Computed values

Crystal; Symmetry; Method; Remark; Result
ReK2F4Cl2; P4/mmm, tetragonal; DFT (PBE); without LO-TO splitting; maximum zone-center phonon frequency (no LO-TO splitting) 561 cm⁻¹
W3Nb2Ta; P1, triclinic; DFT (r2SCAN); -; ΔEf -0.1 eV/atom